| Formula | Symmetry | Case | Theory | Remark | Result | expt. |
|---|---|---|---|---|---|---|
| Rb2CaThSe4 | P2/m | neutral thorium vacancy, periodic cell with 32 atoms | r²SCAN | doubtful | largest spin moment on one atom 0.712 μB | - |
| Hf3Cu4Si2 | P-62m | - | HSE06 | - | density of states within about 0.2 eV of the Fermi level 0.259 states/eV per atom | - |
| Cr2Co2NiPt3 | Fmmm | - | PET-OMat-S (machine-learned potential) | - | shear modulus (Hill average) 112.0 GPa; Young's modulus (Hill average) 279.3 GPa; highest zone-centre vibration of the computed cell 263.7 cm⁻¹; energy of mixing from CrCoPt2 and CrCoNi2 in the P4/mmm structure 4.012 meV/atom; Poisson's ratio (Hill average) 0.246; longitudinal speed of sound in a polycrystal 4.935 km/s | - |
| Ca2ZnGa7 | P-4m2 | - | r²SCAN+SOC | - | density of states within about 0.4 eV of the Fermi level 0.213 states/eV per atom | - |
| Th2Pb2IBr11 | P1 | - | PBEsol | - | formation energy -1.51 eV/atom | - |
| Ruddlesden-Popper Ba2ZrO4 | - | hafnium incorporated on the barium sublattice, 1 in every 10 substituted | N12-SX | doubtful: the moment doesn't fit the electron count, so bands are partly filled on this k-mesh | calculated widest gap near the Fermi level 4.704 eV; calculated gap between filled and empty levels 0.000 eV; net spin moment of the cell 1.498 μB; largest spin moment on one atom 0.104 μB | - |
| Zr2TiS6 | C2/m | freestanding sheet, N = 2 layers | LDA | - | ionization energy 6.38 eV | - |
| LaPtPdAl2 | P4/nmm | - | r²SCAN | - | formation energy -1.08 eV/atom | - |
| Fe7Co | Fmmm | (110) surface, 4.0 Å film | PET-OMat-S (machine-learned potential) | - | surface energy 2.41 J/m2 | - |
| β-Si3N4 | P63/m | Pb substituting for Si, 16.7% Pb | HSE06 | - | calculated widest gap near the Fermi level 3.119 eV; calculated gap between filled and empty levels 3.119 eV | undoped Si3N4 (amorphous): band gap 5.0 eV (stoichiometric) |
| HfZr3Ti4Pd4 | I4mm | - | PBEsol | - | density of states within about 0.4 eV of the Fermi level 0.776 states/eV per atom; energy of mixing from ZrTiPd and HfTiPd in the P4/mmm structure -0.275 meV/atom | - |
| Nb3Se2 | I4/mmm | - | MACE-MPA-0 (machine-learned potential) | doubtful: it includes the strain energy of another functional's geometry | formation energy -0.63 eV/atom | - |
| FeCoNi4 | Pmm2 | (110) surface plane, 6.0 Å slab | HISS | - | work function 4.31 eV | - |
| In6AlPSb6 | P1 | neutral Sb vacancy (site 6 of 6), 28-atom cell, from the pure elements | HSE06 | doubtful: it includes the strain energy of another functional's geometry | formation energy 2.87 eV | - |
| La3TaO7 | P-1 | nitrogen incorporated on the oxygen sublattice (site 6 of 7), 1 in every 28 substituted | r²SCAN0 | - | calculated widest gap near the Fermi level 3.924 eV; calculated gap between filled and empty levels 3.924 eV; net spin moment of the cell 1 μB; largest spin moment on one atom 0.757 μB | undoped La3TaO7 (orthorhombic weberite, Cmcm): band gap 4.6 eV |
| SrIr4Ga2Ge4 | I-42m | (001) surface, 4.5 Å film | LDA | - | work function 4.93 eV | - |
| Fr2TlRhF6 | Fm-3m | (110) surface, 13.1 Å film | HSE06 | - | calculated band gap 3.80 eV | - |
| Fe2CoPt2Ni | P4mm | (110) surface plane, 5.6 Å slab | r²SCAN | - | density of states within about 0.2 eV of the Fermi level 0.780 states/eV per atom; largest spin moment on one atom 3.482 μB | - |
| Rb3CrH6 | Fm-3m | cesium incorporated on the rubidium sublattice (12-fold site), 1 in every 12 substituted | MS0 | - | net spin moment of the cell 12 μB; largest spin moment on one atom 2.892 μB | - |
| Hf12ZrAl3 | P4/mmm | neutral C interstitial, 32-atom cell | r²SCAN+SOC | - | density of states within about 0.4 eV of the Fermi level 0.889 states/eV per atom | - |
| Y4SeS2 | R-3m | (11-20) surface, 7.7 Å film | r²SCAN | - | work function 2.78 eV | - |
| HfTi4C2N3 | R3m | phosphorus incorporated on the carbon sublattice (next to 6 Ti), 1 in every 8 substituted | r²SCAN+SOC | doubtful: it includes the strain energy of another functional's geometry | substitution energy 1.73 eV | - |
| RbC2N2I3 | Pmmn | Te substituting for I (1-fold site), 1 in 12 | r²SCAN+rVV10 | - | net spin moment of the cell 1 μB; largest spin moment on one atom 0.194 μB | - |
| HfTiSb | P4/nmm | neutral titanium vacancy, periodic cell with 24 atoms | r²SCAN | - | mean outward shift of the defect site's first shell of neighbours -0.073 Å; largest shift of a host atom 0.087 Å | - |